Computed values

A neutral In vacancy (next to 4 P) in In3P2As (P3m1) (24-atom cell, from the pure elements) was studied in r²SCAN (remark: doubtful), where its formation energy E_f equals 4.57 eV.